{"compound": "Si vacancy near the pseudomorphic Si/Si0.75Ge0.25(001) interface", "system": "depth 2.0 Å in Si (interface 1), site coordinated by 4 Si", "method": "HSE06", "remark": "one site in one model; one charge is only metastable; a nearby site is lower; a lower state of another sort isn't counted; this method missed its lab check", "defect transition level above the valence band of Si0.75Ge0.25 for charge +2 → +1, without lattice relaxation after the transition [eV]": -0.04, "Franck-Condon relaxation energy in charge state +1 after the vertical transition from +2 [eV]": 0.16, "configuration-coordinate difference ΔQ between the +2 and +1 charge states [amu^½ Å]": 4.8}